Computed values

Crystal & Symmetry & System & Method & Remark & Result \\
\hline
S1 Sb2 Se1 Te1 & Pm & - & PBE+D3(BJ) & - & volume per atom 26.9 Å³/atom \\
CuNi & P$\bar{6}$m2 & Fe$_{Ni}$, substitution level 1/18 & DFT-PBE & - & length of lattice vector a 2.511 Å; c lattice constant 4.175 Å; average distance from the dopant site to its 12 nearest neighbors 2.532 Å; ΔV$_{atom}$/V$_{atom}$ 0.414 % \\
ordered PbSe$_{0.8}$Te$_{0.2}$ & R$\bar{3}$m & (11$\bar{2}$0) slab, film thickness 6.5 Å & DFT-PBEsol & - & E$_{vac}$ − E$_{F}$ 4.36 eV \\
InGa4P3As2 & R3m & (11-20) surface, 6.0 Å film & rev-vdW-DF2 & doubtful: it includes the strain energy of another functional's geometry & surface energy γ 0.76 J/m2 \\
Ta6SnSb & Pm-3 & - & DFT-PBE & - & ρ$_{calc}$ 14.70 g/cm^3; mean NN distance 2.725 Å; length of lattice vector a 5.311 Å; average nearest-neighbor distance around Sb (CN = 12) 2.966 Å; average nearest-neighbor distance around Sn (CN = 12) 2.971 Å \\
MoSeTe & Cm & sheet, 1 layer & PBE+D3(BJ) & - & ΔH$_{f}$ -0.36 eV atom⁻¹ \\
tetragonal diiron boride & I4/mcm & (1 0 1) slab, film thickness 6.4 Å & DFT-PBEsol & - & mean NN distance 2.049 Å; z$_{max}$ − z$_{min}$ of the slab's atomic positions 5.221 Å; shortest interatomic distance 1.964 Å \\
chromium difluoride & P2$_{1}$/c & (0 1 0) slab, film thickness 11.6 Å & SCAN & doubtful: it includes the strain energy of another functional's geometry & surface energy γ 1.12 J/m2 \\